DFT results

## AlCuAg in P3m1, trigonal, at 6 GPa
DFT-PBEsol results
frequency of the lowest Γ-point optical mode (negative values denote imaginary frequencies): 89.93 cm⁻¹

## Gd₃CSb in Pm3̄m, cubic
PET-OMat-S (machine-learned potential) results
frequency of the lowest Γ-point optical mode (negative values denote imaginary frequencies): 80.99 cm⁻¹

## Al₂GaAs₃ in P3m1, trigonal, -1.2% biaxial strain in the (0001) plane
DFT-r2SCAN results
frequency of the lowest Γ-point optical mode (negative values denote imaginary frequencies): 63.58 cm⁻¹

## zirconium germanate in P4̄m2, tetragonal
DFT-PBE results
frequency of the lowest Γ-point optical mode (negative values denote imaginary frequencies): 64.21 cm⁻¹

## Al₄Te₂SeS in P3m1, trigonal, at 4 GPa
PBE+D3(BJ) results
frequency of the lowest Γ-point optical mode (negative values denote imaginary frequencies): 37.60 cm⁻¹

## rock-salt sodium bromide in Fm3̄m, cubic, +1.5% biaxial strain in the (001) plane
PW91 results
frequency of the lowest Γ-point optical mode (negative values denote imaginary frequencies): 110.2 cm⁻¹

## CoAgAl2 in P4/mmm, -1.2% biaxial strain in the (001) plane
DFT-PBEsol results
frequency of the lowest Γ-point optical mode (negative values denote imaginary frequencies): 87.18 cm⁻¹

## alumina in R3m, rhombohedral, -0.75% biaxial strain in the (0001) plane
SevenNet-l3i5 (machine-learned potential) results
frequency of the lowest Γ-point optical mode (negative values denote imaginary frequencies): 217.5 cm⁻¹

## Co₇W in Pmm2, orthorhombic
MACE-MPA-0 (machine-learned potential) results
frequency of the lowest Γ-point optical mode (negative values denote imaginary frequencies): 73.51 cm⁻¹

## CdI2-type magnesium iodide in P3̄m1, trigonal
PBE+D3 results
remark: doubtful
frequency of the lowest Γ-point optical mode (negative values denote imaginary frequencies): 63.90 cm⁻¹

## alpha-titanium in P6₃/mmc, hexagonal
MACE-MPA-0 (machine-learned potential) results
frequency of the lowest Γ-point optical mode (negative values denote imaginary frequencies): 111.3 cm⁻¹

## Zn₃CdS₄ in Pm, monoclinic
DFT-PBEsol results
frequency of the lowest Γ-point optical mode (negative values denote imaginary frequencies): 47.61 cm⁻¹
mean high-frequency relative permittivity: 6.089
direction-averaged n(0): 2.468

## rock-salt ScN in Fm-3m, +2.4% uniaxial strain along [110]
DFT-PBEsol results
frequency of the lowest Γ-point optical mode (negative values denote imaginary frequencies): 263.2 cm⁻¹

## CdZnSSe in P3m1, +1.2% biaxial strain in the (0001) plane
Stillinger-Weber (force field) results
frequency of the lowest Γ-point optical mode (negative values denote imaginary frequencies): 89.02 cm⁻¹

## Ni₂Pd₂SiGe₃ in Pm, monoclinic
MACE-MPA-0 (machine-learned potential) results
frequency of the lowest Γ-point optical mode (negative values denote imaginary frequencies): 94.90 cm⁻¹

## wurtzite GaN in P63mc, +3.6% shear strain between [0001] and [11-20]
DFT-PBE results
frequency of the lowest Γ-point optical mode (negative values denote imaginary frequencies): 137.6 cm⁻¹
mean high-frequency relative permittivity: 6.002
direction-averaged n(0): 2.450
lab value: unstrained GaN (P63mc): electronic permittivity = 5.5; unstrained GaN (wurtzite, P63mc): refractive index = 2.6 (at 360 nm, near band-gap wavelength)